Computed values

Within hybrid DFT (HSE06), cubic InCuSn (space group No. 216) is found to have a second-order elastic constant C44 of 23.45 GPa, a Poisson's ratio (Hill) of 0.329, an isotropic aggregate VP of 3.592 km s⁻¹, a transverse acoustic velocity vT in polycrystalline form of 1.815 km s⁻¹ and a ΘD (elastic) of 216.9 K.
Within hybrid DFT (HSE06), TaW3Mo4 (space group Pmmm) (on the lattice of TaV3Mo4) (remark: doubtful) is found to have a density of electronic states g(E) within roughly 0.2 eV on either side of the Fermi level of 0.436 states/eV per atom.
CaMgLaAg (space group P4mm) was studied in r²SCAN+SOC (remark: doubtful), where its mean Fermi speed equals 3.403 10⁵ m/s.
orthorhombic SrMg2BiSb (space group No. 63) was studied in PBEsol+D3(BJ), where its ΘD (elastic) equals 163.0 K.
Within DFT (PBEsol), HfMoC (space group Fmmm) is found to have a K0 of 248 GPa.
orthorhombic Ti5Ga (space group No. 65) was studied in HISS, where its frequency of the lowest Γ-point optical mode (negative values denote imaginary frequencies) equals 165.6 cm^-1.
trigonal BaSnV2O8 (space group No. 164) was studied in HISS+SOC, where its K0 equals 77 GPa.
Within rev-vdW-DF2, AuGeTe4 (space group C2/m) is found to have a cell volume per atom of 27.9 Å³ per atom.
Within DFT (PBEsol), trigonal Cs2RbI3 (space group No. 164) is found to have a static dielectric constant of 5.5.
Cu2CdGeSSe3 (space group Cm) (at 3 GPa) was studied in DFT-LDA, where its cell volume per atom equals 20.9 Å³ per atom.
B2 RhY (space group No. 221) was studied in DFT (PBEsol), where its isotropic aggregate VP equals 4.565 km s⁻¹, its transverse acoustic velocity vT in polycrystalline form equals 2.135 km s⁻¹ and its ΘD (elastic) equals 266.6 K.
Within SevenNet-0 (machine-learned potential), orthorhombic NbV2CN2 (space group No. 38) is found to have an isotropic shear modulus μ (Hill approximation) of 111.5 GPa, a VRH Young's modulus of 300.4 GPa, a Poisson's ratio (Hill) of 0.347, an isotropic aggregate VP of 8.431 km s⁻¹, a transverse acoustic velocity vT in polycrystalline form of 4.078 km s⁻¹ and a ΘD (elastic) of 640.0 K.
Within MACE-MPA-0 (machine-learned potential), tetragonal HfZr2SnO8 (space group No. 111) is found to have a cell volume per atom of 11.6 Å³ per atom.
WPt2 (space group Immm) (at 4 GPa) was studied in DFT (PBEsol), where its cell volume per atom equals 14.8 Å³ per atom.
tetragonal BaPtGe3 (space group No. 107) was studied in HISS+SOC, where its density of electronic states g(E) within roughly 0.2 eV on either side of the Fermi level equals 0.270 states/eV per atom.
triclinic Cs3RbAs4H4 (space group No. 1) was studied in DFT (PBEsol) (remark: doubtful: it relaxed to a cell whose proportions differ from the given one's by over 8%), where its average electron effective mass equals 0.41 mₑ.